First-principles data

When a Mo atom (in Cl3MoO; bonded to O and 3 Cl, and to 2 O of the surface) of reacted MoOCl4 (split into Cl3MoO (on Mo and O) and Cl (on Mo)) on O-covered Mo(110) (0.50 ML, threefold sites, 2×1) (surface concentration Γ = 0.89 nm⁻²) is calculated with PBEsol ΔSCF on r2SCAN+rVV10 geometries (remark: its lab check passed, but had no case like this; other products may be lower; less sure for a transition metal in a compound), the core-level Mo 3d5/2 binding energy (from the Fermi level, calibrated to one measured line) is 229.34 eV and the core-level Mo 3d5/2 binding-energy shift (relative to the substrate's own line) is 1.44 eV.